Calculated properties

We ran PBEsol+DMFT on tetragonal Ta4CoW5 (P4/mmm, #123) and found that its largest lasting moment of a d shell in the paramagnet is 0.956 μB, its largest instantaneous moment of a d shell is 1.661 μB and its mass enhancement of the quasiparticles is 1.780.
We ran HSE on cubic In2Si2O7 (Fd-3m, #227) and found that its theoretical smallest direct gap is 4.305 eV.
When monoclinic K2YBiS4 (P2/m, #10) is calculated with r²SCAN, the volume is 26.6 Å³/atom.
When NaCl-type GaN (ε_biax = -0.75% in the (110) plane) is calculated with GFN1-xTB (tight binding), the energy relative to the unstrained cell is 0.868 meV/atom and the mean in-plane stress, positive in tension is -1.752 GPa.
We ran HSE on Mo7Co6 (R-3m) (+1.5% uniaxial strain along [1-100]) and found that its volume is 12.7 Å³/atom.
We ran SOGGA on trigonal VMo3S7Se (P3m1, #156) (at the lattice parameters of TaMo3S7Se) and found that its magnetic moment is 0.06 μB/atom.
We ran r²SCAN on cubic Sr6SnSiNF (F-43m, #216) (remark: doubtful: the gap is so narrow that the bands may be inverted) and found that its hole mass (harmonic mean over directions) is 0.068 m_e.
When rhombohedral In2Ga5As5Sb2 (R3m, #160) is calculated with r²SCAN, the volume is 26.1 Å³/atom.